{"formula": "m-zirconia", "case": "iridium incorporated on the zirconium sublattice (IrZr)", "xc": "DD-RSH-CAM", "nearest-neighbour Ir–O distance, charge state 0 [Å]": 1.93, "distance of the Ir atom from the lattice site, charge 0 [Å]": 0.26, "nearest-neighbour Ir–O distance, charge state -1 [Å]": 1.99, "distance of the Ir atom from the lattice site, charge -1 [Å]": 0.32, "nearest-neighbour Ir–O distance, charge state -3 [Å]": 1.99, "distance of the Ir atom from the lattice site, charge -3 [Å]": 0.95}
{"formula": "indium gallium zinc oxide", "sg": "R3m", "case": "iridium incorporated on the zinc sublattice (IrZn)", "xc": "DD-RSH-CAM", "nearest-neighbour Ir–O distance, charge state +3 [Å]": 1.82, "distance of the Ir atom from the lattice site, charge +3 [Å]": 0.19, "nearest-neighbour Ir–O distance, charge state +2 [Å]": 1.92, "distance of the Ir atom from the lattice site, charge +2 [Å]": 0.24, "nearest-neighbour Ir–O distance, charge state +1 [Å]": 2.01, "distance of the Ir atom from the lattice site, charge +1 [Å]": 0.20}
{"formula": "α-quartz SiO2", "sg": "P3221", "case": "Ir on Si's site", "xc": "r2SCAN", "remark": "this charge state isn't settled", "nearest-neighbour Ir–O distance, charge state -3 [Å]": 1.90, "distance of the Ir atom from the lattice site, charge -3 [Å]": 0.82}